Computed values

[HSE06] WTlF7 in No. 143: theoretical band gap = 4.71 eV